Calculated properties

| Crystal | Space group | Functional | Result |
|---|---|---|---|
| Ta₂Nb₄GaAl₃ | P2₁, No. 4 | r²SCAN+rVV10 | volume 17 Å³ per atom |
| BaPt3Zn2 | Cmmm | optB86b-vdW | volume 19 Å³ per atom |
| RbLiSi2Te3 | R3c | DFT-r2SCAN | density 3.73 g/cm³; energy above competing phases 273 meV/atom; cohesive energy 3.01 eV/atom |
| Sc₂Rh₄InAl | P4/mmm, No. 123 | DFT-PBEsol | volume 15 Å³ per atom |